Calculated properties

crystal & symmetry & functional & calculated bandgap energy [eV] \\
\hline
Cs2SI4Br2 & I4/mmm & r2SCAN+D3(BJ)-ATM & 0.67 \\